Calculated properties

Task: estimate the WC result for NaTl-type LiZn.
Answer: density of states within about 0.2 eV of the Fermi energy 0.317 states/eV per atom and mean magnitude of the group velocity on the Fermi surface 9.894 10⁵ m/s

Task: estimate the DFT-LDA result for a two-dimensional crystal of ordered Zr0.5Ti0.5Br (space group P3m1) (2 ML).
Answer: density of states within about 0.2 eV of the Fermi energy 0.605 states/eV per atom

Q: What does GGA-PBE give for a CGeSi4(100) slab (space group Imm2) (d_slab = 7.2 Å)?
A: The density of states within about 0.2 eV of the Fermi energy is 0.269 states/eV per atom.

Task: estimate the r²SCAN result for 1T-TiSe2 (space group P-3m1).
Answer: density of states within about 0.2 eV of the Fermi energy 0.245 states/eV per atom and mean magnitude of the group velocity on the Fermi surface 3.930 10⁵ m/s

Task: estimate the GGA-PBEsol result for the (100) surface of Ag2CuAl (space group I-4m2) (7.7 Å film).
Answer: density of states within about 0.2 eV of the Fermi energy 0.411 states/eV per atom

Q: What does GGA-PBE give for a MnP-type NiSi(100) slab (d_slab = 5.1 Å)?
A: The density of states within about 0.2 eV of the Fermi energy is 0.771 states/eV per atom.

Q: What does r2SCAN+rVV10 give for TaSnS2 (space group P63/mmc)?
A: The density of states within about 0.2 eV of the Fermi energy is 0.278 states/eV per atom.

Task: estimate the GGA-PBEsol result for the (010) surface of PtPdSi2 (space group Pmc21) (6.0 Å film).
Answer: density of states within about 0.2 eV of the Fermi energy 0.520 states/eV per atom

Q: What does GGA-PBE give for a (111) thin film of PtNi3 (~8 Å thick)?
A: The density of states within about 0.2 eV of the Fermi energy is 1.666 states/eV per atom, the spin polarization near the Fermi level is -76.23 % and the largest on-site spin moment is 0.813 μ_B.

Task: estimate the r²SCAN result for W2MoGe2Si4 (space group C2/m).
Answer: density of states within about 0.2 eV of the Fermi energy 0.085 states/eV per atom

Q: What does WC give for the (010) surface of FeB4 (space group Pnnm) (7.9 Å film)?
A: The density of states within about 0.2 eV of the Fermi energy is 0.322 states/eV per atom, the spin polarization near the Fermi level is -17.46 % and the largest on-site spin moment is 0.477 μ_B.

Q: What does optB88-vdW give for a sheet of HfTaSe4 (space group P2/m) (3 layers)?
A: The density of states within about 0.2 eV of the Fermi energy is 0.382 states/eV per atom.